formula, space group, case, functional, result
orthorhombic AlCu2Au, "Pmmm, orthorhombic", "(110)-oriented surface, thickness t = 4.4 Å", GGA-PBEsol, avg. NN distance rNN 2.590 Å; z_max − z_min of the slab's atomic positions 2.450 Å; shortest nearest-neighbor distance 2.550 Å
PtTe2, P-3m1, "(10-10) surface, 14.0 Å film", GGA-PBEsol, avg. NN distance rNN 2.649 Å; z_max − z_min of the slab's atomic positions 12.54 Å; shortest nearest-neighbor distance 2.632 Å
monoclinic SnGeSb2Te5, "Cm, monoclinic", "(010)-oriented surface, thickness t = 12.2 Å", GGA-PBEsol, avg. NN distance rNN 2.840 Å; z_max − z_min of the slab's atomic positions 10.00 Å; shortest nearest-neighbor distance 2.727 Å
LiYAlSi2, Imm2, "(100) surface, 8.1 Å film", GGA-PBE, avg. NN distance rNN 2.610 Å; z_max − z_min of the slab's atomic positions 6.452 Å; shortest nearest-neighbor distance 2.341 Å
monoclinic AlMn2Sb, "P21, monoclinic", "(100)-oriented surface, thickness t = 4.9 Å", GGA-PBE, avg. NN distance rNN 2.605 Å; z_max − z_min of the slab's atomic positions 3.907 Å; shortest nearest-neighbor distance 2.570 Å
monoclinic Al3CuHf2, "Cm, monoclinic", "(010)-oriented surface, thickness t = 8.6 Å", GGA-PBEsol, avg. NN distance rNN 2.593 Å; z_max − z_min of the slab's atomic positions 6.801 Å; shortest nearest-neighbor distance 2.394 Å
monoclinic BiSbSeTe2, "C2/m, monoclinic", "2D sheet, 2L", PBE+D3(BJ), avg. NN distance rNN 2.999 Å; vertical distance between the top and bottom atoms 17.11 Å; average layer spacing d_avg 9.912 Å
η-Sn4Au, "Ccce, orthorhombic", "(001)-oriented surface, thickness t = 13.0 Å", GGA-PBEsol, avg. NN distance rNN 2.783 Å; z_max − z_min of the slab's atomic positions 11.91 Å; shortest nearest-neighbor distance 2.709 Å
trigonal AlGaInP3, "P3m1, trigonal", "(11-20)-oriented surface, thickness t = 4.0 Å", GGA-PBEsol, avg. NN distance rNN 2.326 Å; z_max − z_min of the slab's atomic positions 2.705 Å; shortest nearest-neighbor distance 2.283 Å
In2BAs3, Imm2, "(100) surface, 5.9 Å film", GGA-PBEsol, avg. NN distance rNN 2.255 Å; z_max − z_min of the slab's atomic positions 4.515 Å; shortest nearest-neighbor distance 2.021 Å
sphalerite ZnTe, -, "(110)-oriented surface, thickness t = 17.2 Å", GGA-PBEsol, avg. NN distance rNN 2.599 Å; z_max − z_min of the slab's atomic positions 15.41 Å; shortest nearest-neighbor distance 2.569 Å
monoclinic ZrHfS2Se2, "Cm, monoclinic", "2D sheet, 2L", PBE+D3(BJ), avg. NN distance rNN 2.583 Å; vertical distance between the top and bottom atoms 8.985 Å; average layer spacing d_avg 5.932 Å
orthorhombic Sn4Pd, "Ccce, orthorhombic", "(110)-oriented surface, thickness t = 5.6 Å", r²SCAN, avg. NN distance rNN 2.695 Å; z_max − z_min of the slab's atomic positions 4.622 Å; shortest nearest-neighbor distance 2.674 Å
cubic SnCoRu2, "Fm-3m, cubic", "(110)-oriented surface, thickness t = 8.8 Å", GGA-PBE, avg. NN distance rNN 2.571 Å; z_max − z_min of the slab's atomic positions 7.183 Å; shortest nearest-neighbor distance 2.525 Å
antifluorite Li2Se, -, "(111)-oriented surface, thickness t = 13.7 Å", GGA-PBEsol, avg. NN distance rNN 2.564 Å; z_max − z_min of the slab's atomic positions 11.76 Å; shortest nearest-neighbor distance 2.529 Å
tetragonal NiLaBN, "P4/nmm, tetragonal", "(001)-oriented surface, thickness t = 22.1 Å", GGA-PBEsol, avg. NN distance rNN 1.890 Å; z_max − z_min of the slab's atomic positions 19.74 Å; shortest nearest-neighbor distance 1.443 Å
monoclinic MnCdCl4, "C2/m, monoclinic", "2D sheet, 1L", rev-vdW-DF2, avg. NN distance rNN 2.559 Å; vertical distance between the top and bottom atoms 2.889 Å; a 3.744 Å; b-axis length 6.522 Å
α-ZrSi, "Pnma, orthorhombic", "(100)-oriented surface, thickness t = 6.9 Å", GGA-PBEsol, avg. NN distance rNN 2.546 Å; z_max − z_min of the slab's atomic positions 5.365 Å; shortest nearest-neighbor distance 2.422 Å
orthorhombic AuZnGe2, "Pmn21, orthorhombic", "(100)-oriented surface, thickness t = 8.0 Å", GGA-PBE, avg. NN distance rNN 2.583 Å; z_max − z_min of the slab's atomic positions 6.606 Å; shortest nearest-neighbor distance 2.555 Å
monoclinic WGeSi, "C2/m, monoclinic", "(100)-oriented surface, thickness t = 4.1 Å", GGA-PBEsol, avg. NN distance rNN 2.575 Å; z_max − z_min of the slab's atomic positions 3.106 Å; shortest nearest-neighbor distance 2.478 Å
2H-TaS2, "P63/mmc, hexagonal", "2D sheet, 2L", PBE+D3(BJ), avg. NN distance rNN 2.469 Å; vertical distance between the top and bottom atoms 9.171 Å; average layer spacing d_avg 6.032 Å
TiSi, Cmmm, "(100) surface, 7.2 Å film", GGA-PBEsol, avg. NN distance rNN 2.617 Å; z_max − z_min of the slab's atomic positions 5.470 Å; shortest nearest-neighbor distance 2.587 Å
Ga2AlP2As, Cm, "(010) surface, 3.9 Å film", GGA-PBEsol, avg. NN distance rNN 2.312 Å; z_max − z_min of the slab's atomic positions 2.637 Å; shortest nearest-neighbor distance 2.282 Å
Si3CGe2, P3m1, "(11-20) surface, 3.6 Å film", GGA-PBEsol, avg. NN distance rNN 2.084 Å; z_max − z_min of the slab's atomic positions 2.804 Å; shortest nearest-neighbor distance 1.806 Å